DFT results

GaInSb₂ (Pmm2, no. 25)
functional: PBEsol
lattice constant a: 5.650 Å
lattice constant b: 5.655 Å
lattice constant c: 3.130 Å
density: 7.108 g/cm³
mean distance to the nearest neighbour: 2.948 Å

GaCu₂Pt₃ (P2/m, no. 10)
functional: r2SCAN
lattice constant a: 3.995 Å
lattice constant b: 3.491 Å
lattice constant c: 6.252 Å
density: 15.72 g/cm³
mean distance to the nearest neighbour: 2.618 Å
mean distance from Pt to its 12 nearest neighbours: 2.699 Å

AlB₃P₄ (R3m, no. 160)
functional: r2SCAN
lattice constant a: 3.349 Å
lattice constant c: 33.73 Å
density: 2.787 g/cm³
mean distance to the nearest neighbour: 2.007 Å

SnGe3S4 (Pm)
functional: r2SCAN+rVV10
lattice constant a: 4.431 Å
lattice constant b: 3.694 Å
lattice constant c: 10.70 Å
density: 4.406 g/cm³
mean distance to the nearest neighbour: 2.451 Å
β of the conventional cell: 90.04 °

PdRb₂AsP (P2₁/m, no. 11), (001) biaxial strain, ε = -2.4%
functional: r2SCAN
lattice constant a: 6.527 Å
lattice constant b: 5.971 Å
lattice constant c: 8.139 Å
density: 4.344 g/cm³
mean distance to the nearest neighbour: 2.777 Å
shortest distance from P to its first shell of neighbours: 2.287 Å

tantalum monoxide (TaO) (P4/nmm, no. 129), -1.2% uniaxial strain parallel to [001]
functional: r2SCAN
lattice constant a: 2.858 Å
lattice constant c: 5.567 Å
density: 14.38 g/cm³
mean distance to the nearest neighbour: 2.190 Å
shortest distance from Ta to its first shell of neighbours: 2.190 Å
longest distance from Ta to its first shell of neighbours: 2.359 Å

AlGaAsSb (Pmm2, no. 25), (001) biaxial strain, ε = -1.6%
functional: r2SCAN
lattice constant a: 4.118 Å
lattice constant b: 4.123 Å
lattice constant c: 6.000 Å
density: 4.783 g/cm³
mean distance to the nearest neighbour: 2.514 Å
shortest distance from Sb to its first shell of neighbours: 2.606 Å

Mg2CdZnTe4 (P-4m2), at 6 GPa
functional: r2SCAN
lattice constant a: 4.346 Å
lattice constant c: 12.39 Å
density: 5.228 g/cm³
mean distance to the nearest neighbour: 2.650 Å
shortest distance from Cd to its first shell of neighbours: 2.730 Å
longest distance from Cd to its first shell of neighbours: 2.730 Å

ScInAl2O6 (P-3m1)
functional: HSE06
lattice constant a: 3.238 Å
lattice constant c: 11.67 Å
density: 4.852 g/cm³
mean distance to the nearest neighbour: 1.922 Å
shortest distance from Al to its first shell of neighbours: 1.857 Å
longest distance from Al to its first shell of neighbours: 1.882 Å

SnWS₂Se₂ (P6̄m2, no. 187)
functional: r2SCAN+D3(BJ)
lattice constant a: 3.429 Å
lattice constant c: 12.71 Å
density: 6.734 g/cm³
mean distance to the nearest neighbour: 2.568 Å

GeSb2Se4 (R-3m), at 0.5 GPa
functional: r2SCAN+rVV10
lattice constant a: 3.998 Å
lattice constant c: 38.46 Å
density: 5.913 g/cm³
mean distance to the nearest neighbour: 2.788 Å
shortest distance from Se to its first shell of neighbours: 2.779 Å
longest distance from Se to its first shell of neighbours: 2.989 Å

Be₂Si₂PSb₃ (C2, no. 5)
functional: HSE06
lattice constant a: 12.50 Å
lattice constant b: 5.629 Å
lattice constant c: 5.616 Å
density: 4.413 g/cm³
mean distance to the nearest neighbour: 2.306 Å
β of the conventional cell: 116.4 °